## SnGeAs2 in I-42d
PET-OMAD-S (machine-learned potential) results
remark: doubtful: it relaxed to a cell whose proportions differ from the given one's by over 8%
wavenumber of the lowest-lying optical phonon at the Brillouin zone centre (negative if imaginary): 41.19 cm^-1

## Y$_3$PdZn$_2$ in P4/mmm, No. 123
HSE06 hybrid DFT results
wavenumber of the lowest-lying optical phonon at the Brillouin zone centre (negative if imaginary): 71.30 cm^-1

## Pd2NiIn4 in R-3m
MACE-MPA-0 (machine-learned potential) results
wavenumber of the lowest-lying optical phonon at the Brillouin zone centre (negative if imaginary): 63.63 cm^-1

## Sr$_3$SeTe$_2$ in Immm, No. 71
DFT (PBEsol) results
wavenumber of the lowest-lying optical phonon at the Brillouin zone centre (negative if imaginary): 63.07 cm^-1
average electronic part of the relative permittivity: 5.979
κ$_l$,avg (300 K): 5.384 W/mK
Tr(κ$_L$)/3 at 300 K with zero isotopic mass variance: 5.492 W/mK
n$_{avg}$ (long-wavelength limit, mean over directions): 2.445

## ScCo$_3$B$_2$ in P6/mmm, No. 191, +3% uniaxial strain along [11-20]
HSE06 hybrid DFT results
wavenumber of the lowest-lying optical phonon at the Brillouin zone centre (negative if imaginary): 138.8 cm^-1

## Zn2Hg4Se5Te in P3m1, +2% biaxial strain in the (10-10) plane
DFT (PBEsol) results
wavenumber of the lowest-lying optical phonon at the Brillouin zone centre (negative if imaginary): 17.50 cm^-1

## Mg$_5$ZnTe$_6$ in P$\bar{3}$1m, No. 162, +2% uniaxial strain along [0001], other dimensions held
HSE06 hybrid DFT results
wavenumber of the lowest-lying optical phonon at the Brillouin zone centre (negative if imaginary): 34.94 cm^-1

## AuAgCu$_2$ in I4/mmm, No. 139
EAM (force field) results
wavenumber of the lowest-lying optical phonon at the Brillouin zone centre (negative if imaginary): 100.8 cm^-1

## PdCu2 in C2/m, +2.4% uniaxial strain along [100], other dimensions held
r2SCAN meta-GGA results
wavenumber of the lowest-lying optical phonon at the Brillouin zone centre (negative if imaginary): 98.46 cm^-1

## TaWMo$_4$ in Cmmm, No. 65, -1% biaxial strain in the (010) plane
r2SCAN meta-GGA results
wavenumber of the lowest-lying optical phonon at the Brillouin zone centre (negative if imaginary): 143.7 cm^-1

## WPt$_2$Ni in I4/mmm, No. 139
DFT (PBEsol) results
wavenumber of the lowest-lying optical phonon at the Brillouin zone centre (negative if imaginary): 119.3 cm^-1
basal-plane ρ$_e$-ph at 300 K: 18.89 μΩ cm
c-axis electron-phonon resistivity at 300 K: 33.85 μΩ cm
EPC constant λ: 0.366
mean free path of electrons at 300 K: 5.774 nm

## NbMo in Cmm2, No. 35
DFT (PBEsol) results
wavenumber of the lowest-lying optical phonon at the Brillouin zone centre (negative if imaginary): 68.08 cm^-1
EPC constant λ: 0.328
mean free path of electrons at 300 K: 12.07 nm

## Sc$_4$SiGeS$_2$ in I$\bar{4}$m2, No. 119
HSE06 hybrid DFT results
wavenumber of the lowest-lying optical phonon at the Brillouin zone centre (negative if imaginary): 118.5 cm^-1

## LaTi$_2$TaO$_8$ in I$\bar{4}$m2, No. 119
DFT (PBEsol) results
wavenumber of the lowest-lying optical phonon at the Brillouin zone centre (negative if imaginary): 88.29 cm^-1
average electronic part of the relative permittivity: 5.301
κ$_l$,avg (300 K): 3.262 W/mK
lattice thermal conductivity κ$_L$ along c at 300 K: 3.476 W/mK
Tr(κ$_L$)/3 at 300 K with zero isotopic mass variance: 3.263 W/mK
n$_{avg}$ (long-wavelength limit, mean over directions): 2.302

## Ge$_9$C in R3m, No. 160, +1.6% uniaxial strain along [0001]
DFT (PBEsol) results
wavenumber of the lowest-lying optical phonon at the Brillouin zone centre (negative if imaginary): 47.05 cm^-1

## Cr$_2$Ni in Fd$\bar{3}$m, No. 227, on the lattice of Cr2Ir
r2SCAN meta-GGA results
wavenumber of the lowest-lying optical phonon at the Brillouin zone centre (negative if imaginary): 132.1 cm^-1

## Hg$_2$Zn$_3$S$_2$Te$_3$ in R3m, No. 160
r2SCAN meta-GGA results
wavenumber of the lowest-lying optical phonon at the Brillouin zone centre (negative if imaginary): 17.29 cm^-1

## BaCaIr$_2$Ge$_6$ in Amm2, No. 38
r2SCAN meta-GGA results
wavenumber of the lowest-lying optical phonon at the Brillouin zone centre (negative if imaginary): 77.07 cm^-1

## Rh$_2$CoAl$_4$ in R$\bar{3}$m, No. 166
DFT (PBEsol) results
wavenumber of the lowest-lying optical phonon at the Brillouin zone centre (negative if imaginary): 103.9 cm^-1

## SnAs2O6F2 in P-3m1
r2SCAN+D3(BJ) results
wavenumber of the lowest-lying optical phonon at the Brillouin zone centre (negative if imaginary): -119.7 cm^-1

## monoclinic AgSeO3 in P21/m, +1.5% biaxial strain in the (001) plane
MACE-MPA-0 (machine-learned potential) results
wavenumber of the lowest-lying optical phonon at the Brillouin zone centre (negative if imaginary): -235.2 cm^-1

## Pb$_3$ZnS$_2$Se$_2$ in R3m, No. 160, on the lattice of Pb3CdS2Se2
SevenNet-0 (machine-learned potential) results
wavenumber of the lowest-lying optical phonon at the Brillouin zone centre (negative if imaginary): -33.57 cm^-1

## V$_3$PtN in Pmmm, No. 47
MACE-MPA-0 (machine-learned potential) results
wavenumber of the lowest-lying optical phonon at the Brillouin zone centre (negative if imaginary): 77.46 cm^-1

## B$_5$N$_4$As in I$\bar{4}$, No. 82
r2SCAN meta-GGA results
wavenumber of the lowest-lying optical phonon at the Brillouin zone centre (negative if imaginary): 386.9 cm^-1
κ$_l$,avg (300 K): 80.45 W/mK
κ$_L$ (⊥ c, 300 K): 78.94 W/mK
lattice thermal conductivity κ$_L$ along c at 300 K: 83.47 W/mK
Tr(κ$_L$)/3 at 300 K with zero isotopic mass variance: 86.12 W/mK